| Formula | System | Method | Remark | Activation energy from the adsorbed reactant [eV] | Apparent activation barrier, referenced to the gas-phase reactant [eV] |
|---|---|---|---|---|---|
| the reaction Hacac* → acac* + H* on Ru(0001) | Hacac: acetylacetone (enol), acac: acetylacetonate | optB88-vdW//rev-vdW-DF2 | the same calculation in rev-vdW-DF2 missed its lab check | 0.66 | -1.08 |